Simulation summary

formula	symmetry	functional	result
orthorhombic NbScSb	Pnma, No. 62	r2SCAN	mean atomic volume 21.2 Å³/atom
orthorhombic VInBr$_3$	Pnma, No. 62	r2SCAN+U+rVV10	mean atomic volume 27.6 Å³/atom
trigonal Zn$_8$HfSc$_3$	P3m1, No. 156	r2SCAN	saturation magnetisation μ_0M_s 0.12 T; electron spin polarisation at ε$_F$ 7 %
tetragonal Ga$_8$IrZr$_2$	P4/mmm, No. 123	r2SCAN	Zr 4d projected DOS at the Fermi level (states/eV per Zr atom) 0.55; Ir 5d projected DOS at the Fermi level (states/eV per Ir atom) 0.29; Ga 4s projected DOS at the Fermi level (states/eV per Ga atom) 0.074; Ga 4p projected DOS at the Fermi level (states/eV per Ga atom) 0.21
tetragonal Ni$_{12}$Mn$_3$Ta	P4/mmm, No. 123	r2SCAN	saturation magnetisation μ_0M_s 1.05 T; electron spin polarisation at ε$_F$ -9 %
monoclinic Pd$_2$MnTe$_3$	C2/m, No. 12	r2SCAN	Fermi-level density of states 0.58 per eV per atom
monoclinic Pu$_2$NiO$_8$	C2/m, No. 12	r2SCAN+U	computed E$_g$^dir 1.68 eV; computed E$_g$ (with SOC) 1.20 eV
tetragonal MoNb$_8$	I4/mmm, No. 139	r2SCAN	electric field gradient V$_{zz}$ at Mo 0.14 ×10²¹ V/m²; Mo-site field-gradient asymmetry parameter 0.00; Mo NQCC (absolute value) 0.075 MHz; max. NQR freq. (Mo) 0.023 MHz